{"compound": "tetragonal Hf₀.₅Zr₀.₅O₂:Sn (P42/nmc, Sn at 6.25% of cations)", "system": "cell and ions relaxed to zero stress, single Hf₁₅Zr₁₅Sn₂O₆₄ SQS cell", "method": "r2SCAN meta-GGA", "remark": "the same calculation in r2SCAN+rVV10 missed its lab check; the tetragonal cell is distorted, and is tetragonal only on average; functionals disagree widely", "mean static permittivity (at fixed strain)": 38.3, "lowest principal static permittivity (at fixed strain)": 18.2, "middle principal static permittivity (at fixed strain)": 44.3, "highest principal static permittivity (at fixed strain)": 52.5}
{"compound": "Nb_W in free-standing monolayer 2H-WSe₂ under 2% biaxial tensile strain", "method": "HSE06 hybrid DFT", "remark": "depends on the cell's size; such values missed their lab check", "transition level above valence band (+1/0) [eV]": -0.22, "transition level below conduction band (+1/0) [eV]": 2.01, "transition level relative to the vacuum level (+1/0) [eV]": -5.78}
{"compound": "InGaZnO4", "space_group": "P2/m", "system": "interstitial F, with its cations ordered, net spin 1 μB at charge 0 and 0 μB at charge -1", "method": "HISS", "mass-weighted displacement ΔQ between the charge states (0/-1) [amu^½ Å]": 5.13, "largest displacement of an atom between the charge states (0/-1) [Å]": 0.61}
{"compound": "single scandium adatom on suspended monolayer NbS₂ (1H polytype) without defects", "method": "r2SCAN+rVV10 on rev-vdW-DF2 geometries", "remark": "this method missed its lab check; noisy, as this method makes the sheet falsely magnetic", "binding energy (at its deepest site, against the free atom, positive if bound) [eV]": 6.69, "energy relative to the free atom (at the transition state for passing through) [eV]": -2.65}
{"compound": "Ni_Te in free-standing monolayer 2H-MoTe₂", "method": "r2SCAN+rVV10", "remark": "not checked against measurements", "formation energy when neutral (from fcc Ni and solid Te) [eV]": 3.04}
{"compound": "In₂O₃ (amorphous)", "system": "In atom (with a share of the trapped electrons; neighbours O at 2.18, 2.22, 2.24, 2.32 and 2.36 Å; nearest metal In at 2.90 Å; 6.36 Å from the defect) at interstitial H (charge -1; as a hydroxyl; nearest metals In at 2.7 Å, In at 2.9 Å, In at 2.9 Å, In at 3.0 Å and In at 3.2 Å)", "method": "r2SCAN ΔSCF", "remark": "not checked against measurements; a learned potential made the glass; the structure isn't a minimum in HSE06; it may ionize in a larger cell; metals trap two of the electrons, and in HSE06 such forms are almost never as stable as charge +1; includes a lasting rearrangement of the glass; without the cell's charged background, about 0.2 eV higher per unit of positive charge", "core-level In 3d binding-energy shift (relative to its element's mean in the defect-free film) [eV]": -0.24}
{"compound": "bare molybdenum(110)", "system": "bis(cyclopentadienyl)dihydridomolybdenum adsorbed on a full inhibitor layer of aniline (bound by aniline → C6H6N* + ½ H2; 2.6 per nm²), less one molecule per cell,, slab cell with a surface area of 1.54 nm²", "method": "transition-state theory on r2SCAN+rVV10", "remark": "not checked against measurements; with estimated vibrations", "Arrhenius activation energy of molecular desorption (250 °C) [eV]": 2.39, "log10 of the prefactor of molecular desorption in s⁻¹ (250 °C)": 18.5, "log10 of the rate constant of molecular desorption in s⁻¹ (150 °C)": -9.9, "log10 of the rate constant of molecular desorption in s⁻¹ (250 °C)": -4.5, "log10 of the rate constant of molecular desorption in s⁻¹ (350 °C)": -0.8}
{"compound": "amorphous In-Ga-Zn oxide (In:Ga:Zn = 3:1:2)", "system": "O atom (bonded to 2 In and 1 Zn; to 4 In without the defect; 1.78 Å from the defect) at an O vacancy (charge +2; the missing O was bonded to 3 In and 1 Zn; nearest metals Zn at 1.9 Å, In at 1.9 Å, In at 2.6 Å, In at 2.9 Å and In at 3.0 Å)", "method": "LAK on r2SCAN geometries", "remark": "such values missed their lab check; a learned potential made the glass", "quadrupole coupling C_Q of ¹⁷O [MHz]": -2.95}
{"compound": "amorphous mixed oxide of indium, gallium and zinc in the atomic proportions 1:3:2", "system": "Ga atom (bonded to 4 O at 1.81 to 1.90 Å) (the higher in coupling of 2 such), sample 7, generated by quenching, no defect introduced", "method": "r2SCAN with semicore states", "remark": "such values missed their lab check; a learned potential made the glass", "quadrupole coupling C_Q of ⁷¹Ga [MHz]": 21.3}
{"compound": "aminated monoclinic HfO2(001), with 3.8 bridging NH2 and 3.8 bridging OH per nm²", "system": "recoil ejection of NH2 from the surface, kick along the outward normal to the group NH2 as a whole, which has 2 N-Hf bonds to the surface and whose N lies 0.82 Å below the highest atom, 1.06 nm² cell at 0 K", "method": "r2SCAN molecular dynamics", "remark": "not checked against measurements; the threshold for a recoil of one of its atoms alone could be quite different", "threshold recoil energy [eV]": 5.79, "ratio of the threshold recoil energy to the frozen-atom removal energy": 1.16}
{"compound": "α-cristobalite SiO₂(101) surface with 4.9 single silanol groups per nm²", "system": "O atom (in Cl3H2HfO3Sn; bonded to H and Sn; accepting an H bond from O) of the adsorbed product of the step Sn-O-H* + HfCl4 → Sn-O-HfCl3* + HCl (earlier: SnCl4 binds at O-H and loses Cl as HCl, then H2O replaces the grafted group's Cl with OH, releasing HCl (three times)), at a coverage of 0.61/nm²", "method": "r2SCAN ΔSCF on r2SCAN+rVV10 geometries", "remark": "not checked against measurements; the product may have lower forms", "core-level O 1s binding-energy shift (relative to O bonded to 2 H in gaseous H2O) [eV]": -1.24, "initial-state part of the O 1s shift (relative to O bonded to 2 H in gaseous H2O) [eV]": 1.42, "final-state (screening) part of the O 1s shift (relative to O bonded to 2 H in gaseous H2O) [eV]": -2.66}
{"compound": "extra O atom at an interstitial site in a stack of monoclinic HfO₂(001) between TiN(111) electrodes", "system": "3.5 Å into the electrode, measured from interface 1, 6.3×10¹³/cm²", "method": "LAK", "remark": "one site in one model; the defect moves or rebonds away from this site; only metastable here", "Bader charge of the O atom [e]": -1.48}